Relaxed structures from a DFT study of CO adsorbed on Si-terminated Mo3Si(110) precovered with 3.0 CO per nm²

They can include metastable forms and reference structures, such as a clean host or a free molecule. Learned potentials proposed many of the starting structures, and made any amorphous part.

A slab (C5Mo48O5Si24), relaxed in rev-vdW-DF2 with the first 32 atoms held:
82
Lattice="11.9807 0 0 -3.9936 11.2955 0 0 0 22.5" pbc="T T F"
Si 5.99 0 6
Si 9.984 1.412 6
Si 1.997 2.824 6
Si 5.99 4.236 6
Si -1.997 5.648 6
Si 1.997 7.06 6
Si 5.99 8.472 6
Si -1.997 9.884 6
Mo 0.499 0.706 6.865
Mo 3.494 0.706 6.865
Mo -0.499 3.53 6.865
Mo 8.486 3.53 6.865
Mo 4.493 6.354 6.865
Mo 7.488 6.354 6.865
Mo 0.499 9.178 6.865
Mo 3.494 9.178 6.865
Mo 7.987 0.706 7.729
Mo 5.99 2.118 7.729
Mo 3.994 3.53 7.729
Mo 1.997 4.942 7.729
Mo 0 6.354 7.729
Mo -1.997 7.766 7.729
Mo 7.987 9.178 7.729
Mo 5.99 10.589 7.729
Mo 1.498 2.118 8.594
Mo 10.483 2.118 8.594
Mo 6.489 4.942 8.594
Mo 9.485 4.942 8.594
Mo 2.496 7.766 8.594
Mo 5.491 7.766 8.594
Mo -1.498 10.589 8.594
Mo 1.498 10.589 8.594
Si 0.006 0.005 9.436
Si 3.992 1.408 9.433
Si 7.99 2.825 9.423
Si -0.007 4.241 9.433
Si 3.995 5.654 9.434
Si 7.987 7.062 9.441
Si 0.003 8.478 9.425
Si 3.999 9.879 9.432
Mo 9.403 0.648 10.313
Mo 6.579 0.763 10.31
Mo 5.459 3.425 10.316
Mo 2.525 3.637 10.313
Mo 1.404 6.3 10.311
Mo -1.451 6.428 10.32
Mo -2.514 9.077 10.314
Mo 6.547 9.254 10.32
Mo 2.004 0.718 11.148
Mo -0.003 2.127 11.146
Mo 7.984 4.937 11.149
Mo 2.006 9.184 11.146
Mo 9.979 3.531 11.151
Mo 5.989 6.341 11.152
Mo 3.988 7.758 11.152
Mo 0.014 10.603 11.15
Mo 7.572 10.709 12.038
Mo 4.427 2.035 12.075
Mo 3.558 5.019 12.083
Mo 7.585 2.254 12.247
Mo -0.392 7.919 12.22
Mo 0.397 4.811 12.256
Mo 8.394 7.65 12.279
Mo 4.415 10.45 12.258
Si 6.041 0.091 12.671
Si 9.95 1.325 12.673
Si 2.054 2.885 12.682
Si 5.932 4.182 12.686
Si -1.959 5.721 12.671
Si 1.96 6.968 12.665
Si 6.026 8.513 12.67
Si -2.064 9.83 12.665
C -0.356 7.95 14.247
C 7.522 2.28 14.274
C 0.488 4.801 14.281
C 8.385 7.765 14.301
C 4.486 10.462 14.285
O 7.511 2.31 15.428
O 0.518 4.783 15.436
O -0.326 7.983 15.401
O 4.501 10.455 15.44
O 8.375 7.803 15.455

A slab (C5Mo48O5Si24), relaxed in rev-vdW-DF2 with the first 32 atoms held:
82
Lattice="11.9807 0 0 -3.9936 11.2955 0 0 0 22.5" pbc="T T F"
Si 5.99 0 6
Si 9.984 1.412 6
Si 1.997 2.824 6
Si 5.99 4.236 6
Si -1.997 5.648 6
Si 1.997 7.06 6
Si 5.99 8.472 6
Si -1.997 9.884 6
Mo 0.499 0.706 6.865
Mo 3.494 0.706 6.865
Mo -0.499 3.53 6.865
Mo 8.486 3.53 6.865
Mo 4.493 6.354 6.865
Mo 7.488 6.354 6.865
Mo 0.499 9.178 6.865
Mo 3.494 9.178 6.865
Mo 7.987 0.706 7.729
Mo 5.99 2.118 7.729
Mo 3.994 3.53 7.729
Mo 1.997 4.942 7.729
Mo 0 6.354 7.729
Mo -1.997 7.766 7.729
Mo 7.987 9.178 7.729
Mo 5.99 10.589 7.729
Mo 1.498 2.118 8.594
Mo 10.483 2.118 8.594
Mo 6.489 4.942 8.594
Mo 9.485 4.942 8.594
Mo 2.496 7.766 8.594
Mo 5.491 7.766 8.594
Mo -1.498 10.589 8.594
Mo 1.498 10.589 8.594
Si 0.004 0.005 9.43
Si 3.983 1.413 9.434
Si 7.978 2.829 9.432
Si 0.004 4.226 9.434
Si 3.995 5.649 9.442
Si 7.992 7.048 9.424
Si 0.008 8.465 9.432
Si 3.981 9.885 9.424
Mo 9.393 0.642 10.314
Mo 6.505 0.817 10.311
Mo 5.429 3.467 10.32
Mo 2.546 3.6 10.321
Mo 1.459 6.274 10.32
Mo -1.399 6.405 10.311
Mo -2.526 9.07 10.314
Mo 6.556 9.271 10.311
Mo 9.977 3.52 11.143
Mo 6.002 6.374 11.147
Mo 4.009 7.784 11.147
Mo -0.007 10.58 11.143
Mo 1.981 0.681 11.155
Mo -0.018 2.094 11.155
Mo 7.996 4.949 11.156
Mo 2 9.188 11.156
Mo 8.426 7.675 12.069
Mo 4.427 10.502 12.069
Mo 7.522 10.638 12.123
Mo 4.384 1.974 12.24
Mo 0.399 4.791 12.24
Mo 7.582 2.259 12.258
Mo 3.594 5.083 12.251
Mo -0.398 7.901 12.258
Si 6.055 0.072 12.663
Si 9.947 1.334 12.684
Si 2.034 2.876 12.658
Si 5.944 4.176 12.663
Si -1.951 5.733 12.663
Si 1.956 6.996 12.662
Si 6.036 8.536 12.686
Si -2.058 9.823 12.684
C 4.407 1.938 14.265
C 7.645 2.152 14.281
C 0.356 4.799 14.265
C 3.579 5.066 14.274
C -0.519 7.924 14.281
O 4.407 1.902 15.42
O 7.684 2.118 15.436
O 0.321 4.786 15.419
O 3.581 5.071 15.429
O -0.563 7.949 15.436

A slab (C5Mo48O5Si24), relaxed in rev-vdW-DF2 with the first 32 atoms held:
82
Lattice="11.9807 0 0 -3.9936 11.2955 0 0 0 22.5" pbc="T T F"
Si 5.99 0 6
Si 9.984 1.412 6
Si 1.997 2.824 6
Si 5.99 4.236 6
Si -1.997 5.648 6
Si 1.997 7.06 6
Si 5.99 8.472 6
Si -1.997 9.884 6
Mo 0.499 0.706 6.865
Mo 3.494 0.706 6.865
Mo -0.499 3.53 6.865
Mo 8.486 3.53 6.865
Mo 4.493 6.354 6.865
Mo 7.488 6.354 6.865
Mo 0.499 9.178 6.865
Mo 3.494 9.178 6.865
Mo 7.987 0.706 7.729
Mo 5.99 2.118 7.729
Mo 3.994 3.53 7.729
Mo 1.997 4.942 7.729
Mo 0 6.354 7.729
Mo -1.997 7.766 7.729
Mo 7.987 9.178 7.729
Mo 5.99 10.589 7.729
Mo 1.498 2.118 8.594
Mo 10.483 2.118 8.594
Mo 6.489 4.942 8.594
Mo 9.485 4.942 8.594
Mo 2.496 7.766 8.594
Mo 5.491 7.766 8.594
Mo -1.498 10.589 8.594
Mo 1.498 10.589 8.594
Si 0 0.009 9.425
Si 3.992 1.409 9.43
Si 7.982 2.829 9.43
Si -0.005 4.237 9.432
Si 4 5.645 9.43
Si 7.989 7.062 9.433
Si 0.009 8.475 9.425
Si 3.997 9.879 9.432
Mo 9.397 0.649 10.311
Mo 6.574 0.763 10.313
Mo 5.435 3.451 10.324
Mo 2.522 3.629 10.314
Mo 1.474 6.252 10.311
Mo -1.439 6.43 10.322
Mo -2.557 9.091 10.31
Mo 6.542 9.258 10.322
Mo 1.995 0.71 11.14
Mo 0.004 10.589 11.14
Mo -0.011 2.123 11.151
Mo 9.976 3.531 11.151
Mo 7.99 4.95 11.152
Mo 5.997 6.359 11.152
Mo 3.997 7.758 11.151
Mo 2.005 9.168 11.151
Mo 4.407 1.996 12.033
Mo -0.411 7.88 12.032
Mo 7.567 10.71 12.032
Mo 7.56 2.249 12.268
Mo 0.395 4.822 12.259
Mo 3.595 5.053 12.268
Mo 8.414 7.662 12.302
Mo 4.415 10.45 12.259
Si 6.035 0.081 12.668
Si 9.933 1.329 12.671
Si 2.059 2.892 12.668
Si 5.962 4.196 12.673
Si -1.972 5.703 12.679
Si 1.936 6.984 12.671
Si 6.035 8.513 12.679
Si -2.046 9.814 12.659
C 7.463 2.231 14.293
C 0.361 4.908 14.285
C 3.609 4.956 14.293
C 8.509 7.796 14.323
C 4.506 10.448 14.285
O 7.43 2.231 15.448
O 0.339 4.933 15.439
O 3.62 4.925 15.448
O 4.536 10.436 15.439
O 8.546 7.848 15.476

A slab (C5Mo48O5Si24), relaxed in rev-vdW-DF2 with the first 32 atoms held:
82
Lattice="11.9807 0 0 -3.9936 11.2955 0 0 0 22.5" pbc="T T F"
Si 5.99 0 6
Si 9.984 1.412 6
Si 1.997 2.824 6
Si 5.99 4.236 6
Si -1.997 5.648 6
Si 1.997 7.06 6
Si 5.99 8.472 6
Si -1.997 9.884 6
Mo 0.499 0.706 6.865
Mo 3.494 0.706 6.865
Mo -0.499 3.53 6.865
Mo 8.486 3.53 6.865
Mo 4.493 6.354 6.865
Mo 7.488 6.354 6.865
Mo 0.499 9.178 6.865
Mo 3.494 9.178 6.865
Mo 7.987 0.706 7.729
Mo 5.99 2.118 7.729
Mo 3.994 3.53 7.729
Mo 1.997 4.942 7.729
Mo 0 6.354 7.729
Mo -1.997 7.766 7.729
Mo 7.987 9.178 7.729
Mo 5.99 10.589 7.729
Mo 1.498 2.118 8.594
Mo 10.483 2.118 8.594
Mo 6.489 4.942 8.594
Mo 9.485 4.942 8.594
Mo 2.496 7.766 8.594
Mo 5.491 7.766 8.594
Mo -1.498 10.589 8.594
Mo 1.498 10.589 8.594
Si 0.007 0.003 9.432
Si 3.982 1.41 9.424
Si 7.979 2.828 9.427
Si -0.008 4.234 9.434
Si 3.99 5.65 9.44
Si 7.996 7.054 9.43
Si 0.008 8.47 9.431
Si 3.993 9.875 9.424
Mo 9.399 0.638 10.315
Mo 6.549 0.798 10.305
Mo 5.424 3.46 10.323
Mo 2.511 3.634 10.313
Mo 1.442 6.286 10.319
Mo -1.437 6.42 10.321
Mo -2.513 9.069 10.313
Mo 6.584 9.241 10.315
Mo 9.964 3.513 11.148
Mo 5.996 6.358 11.147
Mo 2.012 9.191 11.146
Mo 0.009 10.595 11.14
Mo 1.989 0.703 11.15
Mo -0.019 2.106 11.151
Mo 7.982 4.935 11.154
Mo 4.009 7.773 11.156
Mo 4.404 2.003 12.031
Mo 4.442 10.501 12.072
Mo 7.546 10.68 12.074
Mo 0.39 4.801 12.24
Mo -0.384 7.914 12.229
Mo 7.557 2.242 12.284
Mo 3.589 5.059 12.278
Mo 8.399 7.631 12.267
Si 6.046 0.081 12.664
Si 9.939 1.34 12.69
Si 2.056 2.887 12.663
Si 5.956 4.192 12.679
Si -1.956 5.708 12.665
Si 1.963 6.99 12.661
Si 6.03 8.541 12.685
Si -2.066 9.816 12.66
C 7.496 2.129 14.309
C 0.378 4.784 14.264
C 3.617 4.934 14.3
C 8.357 7.734 14.29
C -0.382 7.939 14.256
O 0.363 4.756 15.419
O 8.329 7.765 15.444
O -0.369 7.969 15.41
O 7.48 2.087 15.463
O 3.634 4.891 15.454

A slab (C4Mo48O4Si24), relaxed in rev-vdW-DF2 with the first 32 atoms held:
80
Lattice="11.9807 0 0 -3.9936 11.2955 0 0 0 22.5" pbc="T T F"
Si 5.99 0 6
Si 9.984 1.412 6
Si 1.997 2.824 6
Si 5.99 4.236 6
Si -1.997 5.648 6
Si 1.997 7.06 6
Si 5.99 8.472 6
Si -1.997 9.884 6
Mo 0.499 0.706 6.865
Mo 3.494 0.706 6.865
Mo -0.499 3.53 6.865
Mo 8.486 3.53 6.865
Mo 4.493 6.354 6.865
Mo 7.488 6.354 6.865
Mo 0.499 9.178 6.865
Mo 3.494 9.178 6.865
Mo 7.987 0.706 7.729
Mo 5.99 2.118 7.729
Mo 3.994 3.53 7.729
Mo 1.997 4.942 7.729
Mo 0 6.354 7.729
Mo -1.997 7.766 7.729
Mo 7.987 9.178 7.729
Mo 5.99 10.589 7.729
Mo 1.498 2.118 8.594
Mo 10.483 2.118 8.594
Mo 6.489 4.942 8.594
Mo 9.485 4.942 8.594
Mo 2.496 7.766 8.594
Mo 5.491 7.766 8.594
Mo -1.498 10.589 8.594
Mo 1.498 10.589 8.594
Si 0.012 0.002 9.425
Si 3.984 1.416 9.437
Si 7.984 2.837 9.429
Si 0.002 4.226 9.438
Si 3.992 5.657 9.438
Si 7.991 7.046 9.428
Si 0.01 8.467 9.437
Si 3.982 9.881 9.425
Mo 9.419 0.614 10.312
Mo 6.516 0.815 10.316
Mo 5.395 3.48 10.313
Mo 2.537 3.605 10.32
Mo 1.457 6.278 10.32
Mo -1.401 6.403 10.313
Mo -2.523 9.069 10.317
Mo 6.555 9.269 10.312
Mo 9.975 3.509 11.149
Mo 5.999 6.375 11.148
Mo 0 10.59 11.148
Mo 1.987 0.686 11.16
Mo -0.017 2.088 11.151
Mo 7.987 4.942 11.157
Mo 4.011 7.796 11.151
Mo 2.006 9.198 11.16
Mo 7.549 2.212 12.068
Mo 8.426 7.672 12.068
Mo 4.449 10.54 12.115
Mo 7.533 10.639 12.116
Mo 0.402 4.792 12.236
Mo 3.593 5.092 12.237
Mo 4.396 1.987 12.265
Mo -0.402 7.897 12.265
Si 6.043 0.06 12.684
Si 9.936 1.343 12.688
Si 2.039 2.879 12.661
Si 5.946 4.154 12.66
Si -1.952 5.729 12.661
Si 1.956 7.005 12.661
Si 6.038 8.541 12.687
Si -2.049 9.823 12.684
C 4.507 1.979 14.288
C 0.381 4.781 14.26
C 3.612 5.104 14.26
C -0.512 7.906 14.288
O 4.546 1.965 15.443
O 0.359 4.762 15.415
O 3.634 5.124 15.415
O -0.551 7.922 15.443
